DFT results

crystal  space group  method  surface energy σ [J m⁻²]
pyrite-type OsS₂(210) slab  -  r2SCAN  1.80
Pd₅Ti₃(112) slab  #123  r2SCAN  1.86